Simulation summary

PBEsol gives the band of the O-H stretch of weakly hydrogen-bonded OH bonded to Si (the higher in wavenumber of 2 such; 2 modes per cell) at the reacting site before the step O-SiMe3* + AlMe3 → O-AlMe2* + SiMe4 (earlier: SiMe3(NMe2) binds at O-H and loses NMe2 as HNMe2) on hydroxylated α-cristobalite SiO2(101) (single silanols, 4.9 OH/nm²) (A_cell = 1.6 nm²) an average length of the stretching bonds of 0.980 Å.